DFT results

When ZrPd14Ag [P4/mmm] is calculated with r2SCAN, the zirconium 4d density of states at the Fermi energy per eV per zirconium atom is 0.14, the palladium 4d density of states at the Fermi energy per eV per palladium atom is 1.06 and the silver 4d density of states at the Fermi energy per eV per silver atom is 0.067.
We ran r²SCAN+rVV10 on C14H10CuI2O5 [#2] and found that its volume is 12.2 Å³ per atom.